Q: What does PET-OMat-S (machine-learned potential) give for Al5AgCo (R3m, #160)?
A: The ΔHf is -0.1 eV/atom.

Q: What does PET-MAD-S 1.6 (machine-learned potential) give for Zn2Au2Ca3Sb4 (P-3m1, #164)?
A: The ΔHf is -0.7 eV/atom.